Within r2SCAN+SOC, NaLuAs₂O₇ (space group C2) is found to have a r2SCAN+SOC band gap of 4.23 eV.
Within DFT (r2SCAN), BaCu2Ga2Al (space group Cmcm) is found to have a mean atomic volume of 18.7 Å^3/atom.
Within r2SCAN+rVV10, ScUCl6 (space group C2/m) is found to have an electron effective mass me* at 5° to [101] of 1.6 m_e, an electron effective mass me* along the b direction of 2.8 m_e and an electron effective mass me* at 4° to [10−1] of 7.3 m_e.
C15H11NS (space group Cmc21) was studied in r2SCAN+rVV10, where its zz component of the N electric-field-gradient tensor in its principal axis system equals -11.0 ×10²¹ V/m², its EFG asymmetry parameter η at the N site equals 0.12, its unsigned quadrupole coupling constant (QCC) of N equals 5.42 MHz, its max. NQR freq. (N) equals 4.22 MHz, its zz component of the S electric-field-gradient tensor in its principal axis system equals -23.4 ×10²¹ V/m² and its EFG asymmetry parameter η at the S site equals 0.73.
C₁₀H₁₇Br₂N₃ (space group P2₁) was studied in r2SCAN+rVV10, where its elastic stiffness C46 equals -0.2 GPa.
Within DFT (r2SCAN), Rh₃Bi₂As (space group Cmc2₁) is found to have an imaginary dielectric function ε2 (interband only) at 0.5 eV of 52, an imaginary dielectric function ε2 (interband only) at 0.75 eV of 47, an imaginary dielectric function ε2 (interband only) at 1 eV of 38, an imaginary dielectric function ε2 (interband only) at 1.25 eV of 35, an imaginary dielectric function ε2 (interband only) at 1.5 eV of 33 and an imaginary dielectric function ε2 (interband only) at 2 eV of 22.
Na₃TiCl₇ (space group Cm) was studied in r2SCAN+rVV10, where its density of states effective mass for electrons equals 7.0 m_e, its Nc at 300 K equals 4.7e+20 cm⁻³, its energy separation between the two lowest conduction bands equals 0.01 eV, its effective mass (holes) equals 2.1 m_e, its mh* (DOS) equals 6.7 m_e and its effective DOS Nv (T = 300 K) equals 4.4e+20 cm⁻³.
Rb₃KMg₂Sn₂ (space group Pm) was studied in DFT (r2SCAN), where its Mg–Sn nearest-neighbor distance equals 2.78 Å, its K–Sn nearest-neighbor distance equals 3.84 Å, its Rb–K nearest-neighbor distance equals 3.87 Å and its shortest Rb–Rb bond length equals 3.87 Å.
Within r2SCAN+rVV10, PtGe₂Te₂Se₂ (space group C2/m) is found to have a computed bandgap energy of 0.13 eV.
Within DFT (r2SCAN), SrZnBe₂F₈ (space group C2/m) is found to have an energy separation between the two highest valence bands of 0.31 eV.
Within hybrid DFT (HSE06), Sr₃Ti₂TaO₉ (space group P-3m1) is found to have a size of the largest magnetic moment inside any titanium atomic sphere of 0.26 Bohr magnetons.
Within DFT (r2SCAN), NbIr₅Al₄ (space group P4/mmm) is found to have an imaginary dielectric function ε2 (interband only) at 3 eV of 15 and an imaginary dielectric function ε2 (interband only) at 5 eV of 11.
Within DFT (r2SCAN), Na₂ErSbS₄ (space group P2/m) (remark: 4f levels left out) is found to have an energy above the convex hull of 29 meV/atom, a ρ of 4.28 g/cc and a formation energy with SOC of -1.445 eV per atom.
Pu2BrF4 (space group R-3m) was studied in r2SCAN+U, where its free-carrier plasma frequency equals 0.38 eV, its Fermi velocity vF (rms) equals 0.32 ×10⁵ m/s, its electrical resistivity times electron MFP equals 128 ×10⁻¹⁶ Ω m², its plasma frequency along the direction where it is lowest equals 0.16 eV, its maximum Drude plasma frequency equals 0.61 eV and its figure of merit ρλ along the optimal transport axis equals 52.8 ×10⁻¹⁶ Ω m².
LiAc₂CoO₆ (space group I4/mmm) was studied in r2SCAN+U shifted to the HSE06 gap, where its α_dir(589 nm) equals 3.2 per μm and its ideal solar conversion efficiency of a 0.5 micron thick PV cell without phonon-assisted absorption equals 17.6 %.
NdRh₄B₄ (space group P4₂/nmc) was studied in DFT (r2SCAN), where its real part of the dielectric constant at a wavelength of 633 nm equals 0.46 and its optical dielectric constant (imaginary part, 633 nm) equals 19.
Within DFT (r2SCAN), BiMgGa2O6 (space group C2/c) is found to have a G of 53.3 GPa, a modulus of elasticity in tension of 140 GPa, a ν of 0.31, a ρ of 6.23 g/cc, a hydrostatic bulk modulus of 118 GPa and a universal anisotropy index (5G_V/GR + KV/KR − 6) of 0.52.
RbSnBrCl2 (space group P21/m) was studied in hybrid DFT (HSE06), where its computed bandgap energy equals 3.54 eV.
Within DFT (r2SCAN), BaLaON (space group Pca2₁) is found to have a r2SCAN band gap before spin-orbit correction of 1.40 eV.
Pd12Ag3Ge (space group P4/mmm) was studied in DFT (r2SCAN), where its ⟨q_Bader⟩(Pd) equals -0.08 e, its ⟨q_Bader⟩(Ag) equals 0.16 e and its ⟨q_Bader⟩(Ge) equals 0.53 e.
C₆S₄I₄ (space group P-1) was studied in hybrid DFT (HSE06), where its computed Eg^dir equals 2.01 eV, its computed Eg^SOC equals 1.88 eV and its computed lowest direct energy gap with spin–orbit effects equals 2.02 eV.
CsNa₂Tl₃Cl₆ (space group C2/m) was studied in r2SCAN+rVV10, where its density of states effective mass for electrons equals 5.1 m_e, its Nc at 300 K equals 2.9e+20 cm⁻³, its energy separation between the two lowest conduction bands equals 0.10 eV, its effective mass (holes) equals 2.3 m_e, its mh* (DOS) equals 4.9 m_e and its effective DOS Nv (T = 300 K) equals 2.8e+20 cm⁻³.
K2Sc2Bi2O (space group I4/mmm) was studied in hybrid DFT (HSE06), where its computed bandgap energy equals 0.22 eV.
CH₅N₃ (space group P2₁2₁2₁) was studied in r2SCAN+rVV10, where its mean atomic volume equals 8.2 Å^3/atom.